Computed values

Ba3TeSe2 (Immm) | r2SCAN+rVV10 | elastic tensor component C44: 14.0 GPa | elastic tensor component C55: 38.4 GPa | elastic tensor component C66: 14.4 GPa
intermetallic Ca2GaSn (Amm2) | r2SCAN | elastic tensor component C44: 20.7 GPa | elastic tensor component C55: 34.7 GPa | elastic tensor component C66: 38.3 GPa
La3SiSb (Cmmm) | r2SCAN+rVV10 | elastic tensor component C11: 120 GPa | elastic tensor component C12: 33.1 GPa | elastic tensor component C13: 39.1 GPa | elastic tensor component C22: 101 GPa | elastic tensor component C23: 30.7 GPa | elastic tensor component C33: 92.2 GPa
Mg2TaPd9 (P4/mmm) | r2SCAN | elastic tensor component C11: 213 GPa | elastic tensor component C12: 149 GPa | elastic tensor component C13: 131 GPa | elastic tensor component C33: 199 GPa | elastic tensor component C44: 87.7 GPa | elastic tensor component C66: 95.1 GPa
Sc8C2O (C2/m) | r2SCAN | elastic tensor component C44: 44.3 GPa | elastic tensor component C55: 44.3 GPa | elastic tensor component C66: 55.7 GPa | elastic tensor component C15: 2.9 GPa | elastic tensor component C25: -17.0 GPa | elastic tensor component C35: -9.6 GPa
calcium nickel rhodium germanide Ca2NiRhGe4 (Amm2) | r2SCAN | elastic tensor component C11: 124 GPa | elastic tensor component C12: 95.1 GPa | elastic tensor component C13: 36.5 GPa | elastic tensor component C22: 158 GPa | elastic tensor component C23: 49.3 GPa | elastic tensor component C33: 91.8 GPa
strontium calcium antimonide Sr2Ca3Sb4 (P21/c) | r2SCAN+rVV10 | elastic tensor component C44: 26.5 GPa | elastic tensor component C55: 21.4 GPa | elastic tensor component C66: 24.9 GPa | elastic tensor component C15: 3.0 GPa | elastic tensor component C25: -4.5 GPa | elastic tensor component C35: 2.3 GPa
lanthanum rhodium silicide La2RhSi2 (C2/m) | r2SCAN | elastic tensor component C11: 91.7 GPa | elastic tensor component C12: 61.6 GPa | elastic tensor component C13: 43.0 GPa | elastic tensor component C22: 149 GPa | elastic tensor component C23: 42.5 GPa | elastic tensor component C33: 149 GPa